1. cesium neptunium sulfide Cs<sub>4</sub>NpS<sub>4</sub> (space group #121): r2SCAN+rVV10 mean atoms-in-molecules (AIM) charge on Cs 0.79 e, mean atoms-in-molecules (AIM) charge on Np 1.84 e, mean atoms-in-molecules (AIM) charge on S -1.25 e
2. FePd3Pt2 (space group P21/m): r²SCAN resistivity × MFP, worst axis 20.1 ×10⁻¹⁶ Ω m², current spin polarization 28 %
3. Ca6Mg7 (space group R-3m): r²SCAN lightness (L*) 91, CIELAB a* 1, CIELAB b* (+ yellow, − blue) 10, chroma C* 10
4. Ca2CuRuO6 (space group C2): r²SCAN magnetic moment 0.10 μB per atom